ordered Ba0.5Sr1.5Zn (No. 99) / DFT-LDA / density of states within about 0.2 eV of the Fermi level: 0.793 states/eV per atom
A15 Mo3Sn (No. 223), +0.8% biaxial strain in the (110) plane / HSE06 hybrid DFT / density of states within about 0.2 eV of the Fermi level: 0.485 states/eV per atom / energy relative to the unstrained cell: 2.650 meV/atom / mean in-plane stress, positive in tension: 3.275 GPa
Ir2PtNi (No. 119) / TPSS / density of states within about 0.2 eV of the Fermi level: 1.175 states/eV per atom / mean Fermi velocity: 3.373 10⁵ m/s
Y2Pt2Te (No. 187) / r2SCAN+rVV10 / density of states within about 0.2 eV of the Fermi level: 1.130 states/eV per atom
RhNiZn2 (No. 225) / r2SCAN+SOC / density of states within about 0.2 eV of the Fermi level: 0.345 states/eV per atom
InAl3N2As2 (Cm) / HSE06 hybrid DFT / density of states within about 0.2 eV of the Fermi level: 0.065 states/eV per atom
Yb2BiTe (No. 166) / DFT (PBEsol) (remark: doubtful) / density of states within about 0.2 eV of the Fermi level: 4.279 states/eV per atom / mean Fermi velocity: 0.621 10⁵ m/s
TiAuIn2 (P4/mmm), -3.6% uniaxial strain along [001], other dimensions held / WC / density of states within about 0.2 eV of the Fermi level: 0.521 states/eV per atom / mean Fermi velocity: 4.341 10⁵ m/s
Sr2Au2ZnSi5 (No. 38), +1% uniaxial strain along [100] / HSE06 hybrid DFT / density of states within about 0.2 eV of the Fermi level: 0.318 states/eV per atom
Ti3Sb (No. 221) / r2SCAN meta-GGA / density of states within about 0.2 eV of the Fermi level: 1.323 states/eV per atom / mean Fermi velocity: 2.153 10⁵ m/s / Drude plasma energy (mean over directions): 3.651 eV / resistivity times mean free path, ρλ (mean over directions): 10.65 10⁻¹⁶ Ω m²
Ti4MoCu3 (No. 123), on the lattice of Ti4MoRu3 / HSE12s / density of states within about 0.2 eV of the Fermi level: 0.552 states/eV per atom / spin polarisation near the Fermi level: -2.33 % / largest spin moment on one atom: 1.049 μB
WMn2Pt (P4/mmm), +1.6% uniaxial strain along [110] / PBEsol+SOC / density of states within about 0.2 eV of the Fermi level: 0.829 states/eV per atom / largest spin moment on one atom: 1.193 μB / largest orbital moment on one atom, in size: 0.019 μB
Si4C3Ge (No. 215), at 1.5 GPa / WC+SOC / density of states within about 0.2 eV of the Fermi level: 0.133 states/eV per atom
Zr5Zn (No. 123) / MS-PBEl / density of states within about 0.2 eV of the Fermi level: 1.277 states/eV per atom
Ti2ZnSn (No. 139) / r2SCAN meta-GGA / density of states within about 0.2 eV of the Fermi level: 0.677 states/eV per atom / mean Fermi velocity: 3.743 10⁵ m/s / Drude plasma energy (mean over directions): 4.162 eV / Drude plasma energy (in the basal plane): 4.340 eV / Drude plasma energy (along c): 3.781 eV / resistivity times mean free path, ρλ (mean over directions): 11.66 10⁻¹⁶ Ω m²
Cu3Au-type VPt3 / r2SCAN+SOC / density of states within about 0.2 eV of the Fermi level: 0.918 states/eV per atom / largest spin moment on one atom: 1.681 μB / largest orbital moment on one atom, in size: 0.049 μB; vs expt.: VPt3 (phase not stated): ordered moment 1 μB (for V, 1.7 K, atomically ordered)
TaSiCSn (No. 160) / AM05 / density of states within about 0.2 eV of the Fermi level: 0.762 states/eV per atom / mean Fermi velocity: 3.360 10⁵ m/s
Sn2ZrS3Te3 (No. 156) / DFT-LDA / density of states within about 0.2 eV of the Fermi level: 0.374 states/eV per atom
CoAuNi (No. 107) / r2SCAN+SOC / density of states within about 0.2 eV of the Fermi level: 0.827 states/eV per atom / largest spin moment on one atom: 2.021 μB / largest orbital moment on one atom, in size: 0.082 μB
SrCuGe2 (R-3m) / r2SCAN meta-GGA / density of states within about 0.2 eV of the Fermi level: 0.280 states/eV per atom / mean Fermi velocity: 7.587 10⁵ m/s / Drude plasma energy (mean over directions): 4.568 eV / Drude plasma energy (in the basal plane): 4.885 eV / Drude plasma energy (along c): 3.858 eV / resistivity times mean free path, ρλ (mean over directions): 19.18 10⁻¹⁶ Ω m²
Ge3Si2C (No. 156), +2.4% biaxial strain in the (11-20) plane, other dimensions held / r2SCAN meta-GGA / density of states within about 0.2 eV of the Fermi level: 0.064 states/eV per atom / energy relative to the unstrained cell: 15.05 meV/atom / mean in-plane stress, positive in tension: 5.212 GPa
Sc3RhIn3Si2 (No. 189) / AM05 (remark: doubtful) / density of states within about 0.2 eV of the Fermi level: 0.327 states/eV per atom
SnAs3 (Pmm2) / DFT-LDA / density of states within about 0.2 eV of the Fermi level: 0.433 states/eV per atom
1T-niobium diselenide (No. 164) / HSE06+D3(BJ) / density of states within about 0.2 eV of the Fermi level: 0.416 states/eV per atom / mean Fermi velocity: 6.492 10⁵ m/s